## Ir2Pt4W (C2/m)
r²SCAN results
ε2^inter(3 eV): 23
ε2^inter(5 eV): 7.4

## Mg3Ag2Ga9 (Immm)
r²SCAN results
ε2^inter(3 eV): 17
ε2^inter(5 eV): 3.1

## B4Co2Mo (Immm)
r²SCAN results
ε2^inter(3 eV): 15
ε2^inter(5 eV): 11

## Cd2MgYb (Fm-3m)
r²SCAN results
ε2^inter(0.5 eV): 152
ε2^inter(0.75 eV): 63
ε2^inter(1 eV): 41
ε2^inter(1.25 eV): 26
ε2^inter(1.5 eV): 16
ε2^inter(2 eV): 16

## Mg3Al2 (Cmmm)
r²SCAN results
ε2^inter(0.5 eV): 123
ε2^inter(0.75 eV): 67
ε2^inter(1 eV): 48
ε2^inter(1.25 eV): 33
ε2^inter(1.5 eV): 23
ε2^inter(2 eV): 14

## Pt2NbGa (P63/mmc)
r²SCAN results
ε2^inter(0.5 eV): 3.1
ε2^inter(0.75 eV): 11
ε2^inter(1 eV): 23
ε2^inter(1.25 eV): 22
ε2^inter(1.5 eV): 14
ε2^inter(2 eV): 25

## CuPd5Pt6 (Immm)
r²SCAN results
ε2^inter(0.5 eV): 163
ε2^inter(0.75 eV): 79
ε2^inter(1 eV): 51
ε2^inter(1.25 eV): 38
ε2^inter(1.5 eV): 30
ε2^inter(2 eV): 19

## AgTiV (I4/mmm)
r²SCAN results
ε2^inter(3 eV): 15
ε2^inter(5 eV): 6.8

## GaIrTi (P-62m)
r²SCAN results
ε2^inter(3 eV): 16
ε2^inter(5 eV): 14

## InMgPt (P-62m)
r²SCAN results
ε2^inter(3 eV): 4.8
ε2^inter(5 eV): 6.0

## CuIrRhS4 (Imma)
r²SCAN results
ε2^inter(3 eV): 10
ε2^inter(5 eV): 5.8

## Ga2LaPt2Sc (P-3m1)
r²SCAN results
ε2^inter(0.5 eV): 62
ε2^inter(0.75 eV): 40
ε2^inter(1 eV): 26
ε2^inter(1.25 eV): 20
ε2^inter(1.5 eV): 17
ε2^inter(2 eV): 9.8

## Rh5Y (P6/mmm)
r²SCAN results
ε2^inter(3 eV): 16
ε2^inter(5 eV): 6.7

## GaHfIr (Pnma)
r²SCAN results
ε2^inter(0.5 eV): 47
ε2^inter(0.75 eV): 41
ε2^inter(1 eV): 38
ε2^inter(1.25 eV): 33
ε2^inter(1.5 eV): 23
ε2^inter(2 eV): 16

## InLa5Te4 (I4/m)
r2SCAN+rVV10 results
ε2^inter(0.5 eV): 25
ε2^inter(0.75 eV): 14
ε2^inter(1 eV): 17
ε2^inter(1.25 eV): 13
ε2^inter(1.5 eV): 10
ε2^inter(2 eV): 7.8

## chromium dioxide (Pnma)
r2SCAN+U results
ε2^inter(0.5 eV): 21
ε2^inter(0.75 eV): 20
ε2^inter(1 eV): 15
ε2^inter(1.25 eV): 10
ε2^inter(1.5 eV): 6.6
ε2^inter(2 eV): 2.8

## Hf2NP (P6_3/mmc)
r²SCAN results
ε2^inter(0.5 eV): 58
ε2^inter(0.75 eV): 46
ε2^inter(1 eV): 42
ε2^inter(1.25 eV): 33
ε2^inter(1.5 eV): 26
ε2^inter(2 eV): 20

## Au7Ca2Ga (P-4m2)
r²SCAN results
ε2^inter(3 eV): 8.0
ε2^inter(5 eV): 5.3

## La4PtTe3 (Cmmm)
r2SCAN+rVV10 results
ε2^inter(3 eV): 8.9
ε2^inter(5 eV): 7.8

## AlAuGa (F-43m)
r²SCAN results
ε2^inter(0.5 eV): 42
ε2^inter(0.75 eV): 14
ε2^inter(1 eV): 6.0
ε2^inter(1.25 eV): 4.8
ε2^inter(1.5 eV): 4.9
ε2^inter(2 eV): 5.5

## AgAl2Zn (R-3m)
r²SCAN results
ε2^inter(0.5 eV): 157
ε2^inter(0.75 eV): 93
ε2^inter(1 eV): 50
ε2^inter(1.25 eV): 36
ε2^inter(1.5 eV): 27
ε2^inter(2 eV): 25

## Y5As4Se (Immm)
r²SCAN results
ε2^inter(3 eV): 9.2
ε2^inter(5 eV): 9.2

## Y3RhPt2Al2Sn (Amm2)
r²SCAN results
ε2^inter(3 eV): 13
ε2^inter(5 eV): 8.9

## Al3In2La3Rh (P-62m)
r²SCAN results
ε2^inter(0.5 eV): 51
ε2^inter(0.75 eV): 34
ε2^inter(1 eV): 27
ε2^inter(1.25 eV): 33
ε2^inter(1.5 eV): 23
ε2^inter(2 eV): 20